Calculated properties

* amorphous mixed oxide of indium, gallium and zinc in the atomic proportions 5:1:6, O atom (bonded to 2 In and 2 Zn; 3.58 Å from the defect) at interstitial H (charge -1; as a hydroxyl; nearest metals Zn at 2.5 Å, Zn at 2.6 Å, Ga at 2.7 Å, In at 2.7 Å and In at 2.8 Å): LAK on r2SCAN geometries (remark: such values missed their lab check; a learned potential made the glass; it may ionize in a larger cell; metals trap two of the electrons, and in HSE06 such forms are almost never as stable as charge +1; includes a lasting rearrangement of the glass) quadrupole coupling C_Q of ¹⁷O 2.00 MHz
* wurtzite GaN in P63mc, Fe on Ga's site next to a vacancy of Ga, net spin 5 μB at charge -1 and 6 μB at charge -2: HSE06 (remark: may be a broken-symmetry spin state; the spin is unsure; such energies were too low in their lab check) vertical emission energy if radiative (electron capture at charge -1) 0.92 eV, vertical photoionization energy (electron release from charge -2) 1.85 eV, vertical emission energy if radiative (hole capture at charge -2) 1.36 eV, vertical photoionization energy (hole release from charge -1) 2.29 eV
* polar orthorhombic HfO2 in Pca21, No. 29, N–F defect pair (N_O–F_O), charge +1, spin 1/2, on the O site with 3 Hf at a mean 2.10 Å and the O site with 3 Hf at a mean 2.10 Å, about C1 symmetry, nucleus: Hf with 5 O at 2.03 to 2.20 Å, 1 N at 2.16 Å and 1 F at 2.34 Å, 2.16 Å from the atom with the most spin: HSE06 (remark: the electron may be partly the host's own) net spin on the atom (in its Voronoi cell) -0.007 electrons, net s spin on the atom (in its PAW sphere) -0.001 electrons, net d spin on the atom (in its PAW sphere) -0.010 electrons
* thermal ALD of Ni2Al3 on Al-terminated Ni2Al3(10-11) from Ni(iPr-dad)2, then Al(N(CH3)2)3, then H2, doses: 10 Pa for 2 s then 100 Pa for 10 s then 100 Pa for 10 s, with 5 s purges, iPr-dad: 1,4-diisopropyl-1,4-diazabutadiene: a mean-field microkinetic model on rev-vdW-DF2 (worse than guessing on published processes) (remark: this model missed its lab check; the precursor already loosens a ligand as it lands; the model has no sink for the precursor's carbon, so any that stays limits growth; no growth of Ni2Al3, with solid C favoured; that may be false, as this functional puts deposition too far uphill) net Al growth per cycle (300 °C) 0.039 atoms/nm², net Ni growth per cycle (300 °C) 0.00 atoms/nm²
* a-GaZnO (Ga:Zn = 1:2), O atom (bonded to 1 Ga and 2 Zn; 1.84 Å from the defect) at interstitial H (charge +1; as a hydroxyl; nearest metals Zn at 2.4 Å, Zn at 2.4 Å, Zn at 2.4 Å, Ga at 2.6 Å and Zn at 2.8 Å): r2SCAN (remark: not checked against measurements; a learned potential made the glass; includes a lasting rearrangement of the glass; without the cell's charged background, about 0.2 eV higher per unit of positive charge; with the core hole its sign may differ) initial-state O 1s binding-energy shift (relative to its element's mean in the defect-free film) -0.40 eV, initial-state O 1s binding-energy shift (relative to the same atom without the defect) 0.12 eV
* a-InZnO (In:Zn = 1:1), Zn atom (bonded to 4 O; 3.71 Å from the defect) at an O vacancy holding one H (charge -1; as H on metal; the missing O was bonded to 1 In and 2 Zn; nearest metals Zn at 1.8 Å, In at 2.4 Å, Zn at 2.4 Å, In at 3.4 Å and Zn at 3.7 Å): HSE06 on r2SCAN geometries (remark: such values missed their lab check; a learned potential made the glass; it may ionize in a larger cell; metals trap two of the electrons, and in HSE06 such forms are almost never as stable as charge +1) quadrupole coupling C_Q of ⁶⁷Zn 16.7 MHz
* Cl:Si0.5Ge0.5(100)-(2×1) with both atoms of every dimer singly Cl-terminated, O atom (in O3Ru; bonded to Ru) of reacted RuO4 (split into O2Ru (on Ge and Si), O (on Ge and Si) and O (on Si)), areal coverage of 0.82 per square nanometer: PBEsol ΔSCF on r2SCAN+rVV10 geometries (remark: its lab check passed, but had no case like this; one random arrangement of the alloy; other products may be lower; less sure, as electrons probably drifted into a level that the hole pulls down) core-level O 1s binding energy (from the vacuum level of the adsorbate-free surface, calibrated to one measured line) 536.24 eV
* amorphous form of Ga2O3, O atom (neighbours Ga at 1.80 Å (which has 4 O), Ga at 1.84 Å (4 O), Ga at 2.10 Å (5 O); 2.5 Å from the defect) at an O vacancy (charge 0; the missing O was bonded to 4 Ga; nearest metals Ga at 1.2 Å, Ga at 1.7 Å, Ga at 2.2 Å, Ga at 2.5 Å and Ga at 3.5 Å), 1 eV smearing, energy calibration from the experimental ZnO peak position: r2SCAN with half a core hole (remark: such values missed their lab check; a learned potential made the glass) onset of the O K-edge absorption (where the cross-section reaches 0.25 Mb) 532.59 eV, centroid of the O K-edge absorption (over 528 to 548 eV) 539.27 eV, peak energy of the O K-edge absorption (1st of 4 peaks) 534.0 eV, peak energy of the O K-edge absorption (2nd of 4 peaks) 539.3 eV, peak energy of the O K-edge absorption (3rd of 4 peaks) 543.0 eV, peak energy of the O K-edge absorption (4th of 4 peaks) 546.4 eV
* the reaction H2O* → OH* + H* on Mo(110) precovered with 5.3 Cl per nm², 1.12 nm² cell: r2SCAN+rVV10//rev-vdW-DF2 (remark: the same calculation in rev-vdW-DF2 missed its lab check on clean surfaces' barriers; any barrier to entering the layer is left out) energy of the transition state relative to the gas-phase reactant 0.07 eV
* HfO2 (polar orthorhombic Pca2₁) doped with Sc on 6.25% of the cation sublattice and charge-balanced by vacancies on 1.56% of O sites, epitaxially strained to the (001) plane of the polar phase at -2% biaxial strain, in its own lowest-energy orientation, single Hf30Sc2O63 SQS: LDA (remark: not checked against measurements) energy relative to the polar Pca21 film -26.0 meV per formula unit
* monoclinic ZrO2, Ca–C defect pair (Ca_Zr–C_O), global-minimum configuration found for each charge state: r2SCAN (remark: not checked against measurements) lowest principal value of the elastic dipole (positive if it expands the crystal) (charge +4, Fermi level at the valence band top) 15.4 eV, middle principal value of the elastic dipole (positive if it expands the crystal) (charge +4, Fermi level at the valence band top) 18.7 eV, highest principal value of the elastic dipole (positive if it expands the crystal) (charge +4, Fermi level at the valence band top) 24.2 eV
* hydroxylated α-cristobalite SiO2(101) with 4.9 single silanols per nm², reaction O-AlEt2* + O3 → O-AlEt(CH2CH2-OOOH)* (oxidant's insertion; following O-H* + AlEt3 → O-AlEt2* + C2H6; the grafted Al is bonded to one O and one OH of the surface), surface supercell of 1.63 nm²: HSE06-D3(BJ)//r2SCAN+rVV10 (remark: not checked against measurements; a structure isn't fully relaxed; an electron probably moves on adsorption; its electronic state is in doubt; the surface has already gained unpaired spins) adsorption energy before reaction (negative if bound) -1.30 eV